## TiPt₂ (Immm, #71), (010) facet, 11.3 Å thick
vdW-DF-cx results
remark: doubtful: it includes the strain energy of another functional's geometry
surface energy: 2.93 J/m^2

## LaCu₃Ge₂ (P6₃/mmc, #194), (101̄0) facet, 3.5 Å thick
DFT-HSE06 results
remark: doubtful: it includes the strain energy of another functional's geometry
surface energy: 1.14 J/m^2

## Ca₂Cu₂PAs (P6̄m2, #187), (112̄0) facet, 6.1 Å thick
DFT-HSE06 results
remark: doubtful: it includes the strain energy of another functional's geometry
surface energy: 1.12 J/m^2

## YNiGeSi (Cmcm, #63), (001) facet, 8.0 Å thick
rMS-RPBEl results
remark: doubtful: it includes the strain energy of another functional's geometry
surface energy: 1.24 J/m^2

## L12 Pt3Sn (Pm-3m), (111) surface, 11.6 Å film
DFT-HSE06 results
remark: doubtful: it includes the strain energy of another functional's geometry
surface energy: 1.51 J/m^2

## ordered ScAs₀.₅Sb₀.₅ (P4/mmm, #123), (110) facet, 14.0 Å thick
DFT-PBEsol results
surface energy: 0.63 J/m^2

## Pt5NiGe4 (Amm2), (010) surface, 6.9 Å film
DFT-HSE06 results
remark: doubtful: it includes the strain energy of another functional's geometry
surface energy: 1.20 J/m^2

## TaMoNiAl (F4̄3m, #216), (110) facet, 4.3 Å thick
DFT-r2SCAN results
surface energy: 2.13 J/m^2

## LaRhPdP₂ (P4/nmm, #129), (100) facet, 4.2 Å thick
PET-OMAD-S (machine-learned potential) results
surface energy: 1.08 J/m^2

## Ta₂Co (I4/mcm, #140), (100) facet, 12.1 Å thick
DFT-r2SCAN results
surface energy: 3.17 J/m^2

## Pb4SnS3Se2 (Imm2), (010) surface, 11.9 Å film
DFT-r2SCAN results
surface energy: 0.11 J/m^2

## Ba₂Zn₂O₂SeTe (P3m1, #156), (112̄0) facet, 10.5 Å thick
DFT-PBEsol results
surface energy: 0.43 J/m^2